At the r2SCAN+rVV10 level, Ba15WP48 [P1] shows an energy of formation of -0.73 eV/atom.

At the r2SCAN+U ΔSCF, scaled to measurement level, ZrLu2O5 [C2/c] shows an estimated energy of Ce³⁺'s lowest 4f-5d absorption of 3.12 eV.

At the r2SCAN, against HSE06's band edges level, the hydrogen interstitial (H_i) in Zn2BaO3 [Cmc21] shows a defect's donor level, below the conduction-band bottom of 0.37 eV, a defect's acceptor level, above the valence-band top of 3.17 eV, a defect's deepest level, from the nearer band edge of 0.37 eV and a formation energy of interstitial H⁺ at the valence-band top, from H2 gas of -1.38 eV.

At the r²SCAN level, NbZr3N4 [Pm-3m] shows a net moment of 0.00 μB/atom.